## FeCoRhGa [F-43m]
r2SCAN meta-GGA results
mean Bader charge (Fe): 0.56 e
mean Bader charge (Co): -0.06 e
mean Bader charge (Rh): -0.90 e
mean Bader charge (Ga): 0.39 e

## K3NaV2O7 [C2/m, No. 12]
r2SCAN meta-GGA results
electron mass (along b): 4.3 m_e
electron mass (at 4° from [101]): 6.5 m_e
electron mass (at 24° from c): 16 m_e